Calculated properties

rev-vdW-DF2 run on Al on Se's site in free-standing monolayer 1T-PtSe2 (remark: depends on the cell's size; a lower bound, as the guest's own compounds aren't counted; not checked against measurements) finished: formation energy when neutral (Pt-rich, with Al from fcc Al) = 0.34 eV, formation energy when neutral (Se-rich, with Al from fcc Al) = 0.78 eV
DFT-HSE06 run on adatom of Cl on free-standing monolayer ZrNCl (β) (remark: not checked against measurements) finished: formation energy when neutral (from Cl2 gas) = 1.22 eV
r2SCAN+rVV10 run on Al at the Sn site of monolayer SnS in its puckered, phosphorene-type phase (free-standing) (remark: not checked against measurements) finished: formation energy when neutral (from fcc Al and α-Sn) = -0.36 eV
r2SCAN+rVV10 run on an adatom of Cl on free-standing monolayer BiOCl (remark: not checked against measurements) finished: formation energy when neutral (from Cl2 gas) = 0.83 eV
r2SCAN+rVV10 run on Co on B's site in free-standing monolayer h-BN (remark: depends on the cell's size; not checked against measurements) finished: formation energy when neutral (from hcp Co and α-B) = 6.38 eV
rev-vdW-DF2 run on an adatom of Cl on free-standing monolayer WS2 (2H) under 2% biaxial compression (remark: not checked against measurements) finished: formation energy when neutral (from Cl2 gas) = 0.48 eV
r2SCAN+rVV10 run on substitutional defect Nb_Se in an unsupported 2H-MoSe2 sheet one monolayer thick (remark: not checked against measurements) finished: formation energy when neutral (from bcc Nb and solid Se) = 4.06 eV
DFT-HSE06 run on Fe substitutional at the Pt site of freestanding single-layer 1T-PtS2 (remark: a hybrid suits the metal reservoir poorly; not checked against measurements) finished: formation energy when neutral (from bcc Fe and fcc Pt) = 0.81 eV
r2SCAN+rVV10 run on W_Mo in freestanding 1L MoS2 (2H phase, biaxial strain ε = −2%) (remark: a lower bound, as the guest's own compounds aren't counted; not checked against measurements) finished: formation energy when neutral (Mo-rich, with W from bcc W) = 0.21 eV, formation energy when neutral (S-rich, with W from bcc W) = -2.52 eV
r2SCAN+rVV10 run on substitutional Ni on the W site next to Se vacancy in freestanding 2H-WSe2 monolayer (remark: a lower bound, as the guest's own compounds aren't counted; not checked against measurements) finished: formation energy when neutral (W-rich, with Ni from fcc Ni) = 3.92 eV, formation energy when neutral (Se-rich, with Ni from fcc Ni) = 3.11 eV
rev-vdW-DF2 run on H_int inside the layer in free-standing GaS monolayer (remark: not checked against measurements) finished: formation energy when neutral (from H2 gas) = 1.60 eV
rev-vdW-DF2 run on monolayer penta-PdS2 (free-standing) containing Se_S (remark: a lower bound, as the guest's own compounds aren't counted; not checked against measurements) finished: formation energy when neutral (S-rich, with Se from solid Se) = 0.15 eV, formation energy when neutral (Pd-rich, with Se from solid Se) = -0.14 eV
DFT-HSE06 run on W on Mo's site beside an adatom of H in free-standing monolayer 2H-MoTe2 (remark: the same atoms are lower as another defect; not checked against measurements) finished: formation energy when neutral (from bcc W, H2 gas and bcc Mo) = 2.21 eV